Calculated properties

- orthorhombic AgPt<sub>2</sub>Mg<sub>3</sub> in Cmmm, no. 65: r2SCAN zz component of the Ag electric-field-gradient tensor in its principal axis system 2.92 ×10²¹ V/m², η of the EFG at Ag 0.31